DFT results

r²SCAN+rVV10 gives an F atom (bonded to Si of the surface) of reacted SiF4 (split into F3Si (on Si) and F (on Si)) on adsorbate-free Si(100) with buckled Si-Si dimers in a p(2×2) arrangement (coverage 0.85 per nm²) (remark: other products may be lower) an adsorbate–substrate bond distance d(F–Si) of 1.61 Å and a height h above the top non-H atom of the adsorbate-free slab of 1.2 Å.
DFT-r2SCAN gives oxygen-site fluorine neighboring silicon-site germanium in low quartz (SiO2) (charge 0, C1 symmetry) a fluorine–silicon bond distance in the defect center of 1.574 Å and a total spin magnetic moment of 1 μ_B.